## neutral S atom interacting with a neutral Pt atom in vacuum, lowest state found, E(AB) − E(A) − E(B)
scalar-relativistic r2SCAN results
remark: not checked against measurements; lacks spin-orbit coupling, which matters here
E<sub>int</sub> at R = 1 Å: 127.0 eV
E<sub>int</sub> at R = 1.1 Å: 76.55 eV
E<sub>int</sub> at R = 1.2 Å: 45.64 eV
E<sub>int</sub> at R = 1.3 Å: 26.27 eV
E<sub>int</sub> at R = 1.4 Å: 13.94 eV
E<sub>int</sub> at R = 1.5 Å: 6.070 eV

## an isolated pair of neutral Rb and Pd atoms, lowest electronic state found, relative to the separate atoms
scalar-relativistic ωB97M-V results
remark: not checked against measurements
E<sub>int</sub> at R = 1.3 Å: 48.18 eV
E<sub>int</sub> at R = 1.4 Å: 30.63 eV
E<sub>int</sub> at R = 1.5 Å: 19.27 eV
E<sub>int</sub> at R = 1.6 Å: 11.90 eV
E<sub>int</sub> at R = 1.8 Å: 4.136 eV
E<sub>int</sub> at R = 2 Å: 1.037 eV

## an isolated pair of neutral Ti and Hf atoms, lowest electronic state found, relative to the separate atoms
scalar-relativistic LDA results
remark: not checked against measurements; lacks spin-orbit coupling, which matters here
E<sub>int</sub> at R = 1.6 Å: 1.889 eV
E<sub>int</sub> at R = 1.8 Å: -2.446 eV
E<sub>int</sub> at R = 2 Å: -3.681 eV

## an isolated pair of neutral Mg and Cu atoms, lowest electronic state found, relative to the separate atoms
scalar-relativistic LDA results
remark: not checked against measurements
E<sub>int</sub> at R = 0.15 Å: 11608.4 eV
E<sub>int</sub> at R = 0.2 Å: 6650.7 eV
E<sub>int</sub> at R = 0.25 Å: 4243.1 eV
E<sub>int</sub> at R = 0.3 Å: 2776.2 eV
E<sub>int</sub> at R = 0.35 Å: 1869.6 eV
E<sub>int</sub> at R = 0.4 Å: 1301.7 eV

## an isolated pair of neutral W and Os atoms, lowest electronic state found, relative to the separate atoms
scalar-relativistic r2SCAN results
remark: not checked against measurements
E<sub>int</sub> at R = 0.45 Å: 7418.3 eV
E<sub>int</sub> at R = 0.5 Å: 5215.3 eV
E<sub>int</sub> at R = 0.6 Å: 2629.2 eV
E<sub>int</sub> at R = 0.7 Å: 1423.7 eV
E<sub>int</sub> at R = 0.8 Å: 805.1 eV
E<sub>int</sub> at R = 0.9 Å: 466.7 eV

## an isolated pair of neutral Co and Se atoms, lowest electronic state found, relative to the separate atoms
scalar-relativistic Hartree-Fock results
remark: not checked against measurements
E<sub>int</sub> at R = 1.2 Å: 42.79 eV
E<sub>int</sub> at R = 1.3 Å: 27.42 eV
E<sub>int</sub> at R = 1.4 Å: 17.55 eV
E<sub>int</sub> at R = 1.5 Å: 11.08 eV
E<sub>int</sub> at R = 1.6 Å: 6.791 eV
E<sub>int</sub> at R = 1.8 Å: 2.089 eV

## neutral Ga atom interacting with a neutral Y atom in vacuum, lowest state found, E(AB) − E(A) − E(B)
scalar-relativistic MP2 results
remark: not checked against measurements
E<sub>int</sub> at R = 0.4 Å: 3661.3 eV
E<sub>int</sub> at R = 0.45 Å: 2606.9 eV
E<sub>int</sub> at R = 0.5 Å: 1914.6 eV
E<sub>int</sub> at R = 0.6 Å: 1065.7 eV
E<sub>int</sub> at R = 0.7 Å: 586.9 eV
E<sub>int</sub> at R = 0.8 Å: 345.2 eV

## neutral Al atom interacting with a neutral Rb atom in vacuum, lowest state found, E(AB) − E(A) − E(B)
scalar-relativistic MP2 results
remark: not checked against measurements
E<sub>int</sub> at R = 2 Å: 3.832 eV
E<sub>int</sub> at R = 2.2 Å: 2.072 eV
E<sub>int</sub> at R = 2.4 Å: 1.025 eV
E<sub>int</sub> at R = 2.6 Å: 0.415 eV
E<sub>int</sub> at R = 2.8 Å: 0.093 eV